We ran r²SCAN on Ti$_4$CrAlN$_2$ (P$\bar{6}$m2) and found that its net moment is 0.36 μB/atom.

We ran PBE+U on K3VO3 (P213) and found that its net moment is 0.00 μB/atom.

We ran r²SCAN+rVV10 on MoReTe$_4$ (P$\bar{6}$m2) (pressure: 2 GPa) (remark: doubtful) and found that its net moment is 0.17 μB/atom.

We ran GGA-PBEsol on Bi2RuFeO6 (C2/m) and found that its net moment is 0.48 μB/atom.

We ran PBE+U on Ba$_2$Ni$_3$AgO$_6$ (Fmmm) and found that its net moment is 0.25 μB/atom.

When Na2Fe3PdO6 (R-3m) is calculated with r²SCAN, the net moment is 0.34 μB/atom.

When FeCoGeSi (P2$_1$) is calculated with rSCAN, the net moment is 0.28 μB/atom.

We ran AM05 on VGeSn (Fdd2) and found that its net moment is 0.20 μB/atom.

We ran GGA-PBEsol on Cs$_2$VCl$_3$Br$_3$ (R3m) (pressure: 3 GPa) and found that its net moment is 0.11 μB/atom.

We ran PBE+U on Sr$_2$MnV$_2$O$_9$ (P2$_1$) and found that its net moment is 0.21 μB/atom.

When BiVAs$_2$Cl$_2$ (Pm) (fixed LuVAs$_2$Cl$_2$ cell) is calculated with r²SCAN+rVV10, the net moment is 0.34 μB/atom.

We ran LDA on Mn$_2$PtZn (P4mm) (remark: not the ground state) and found that its net moment is 1.60 μB/atom.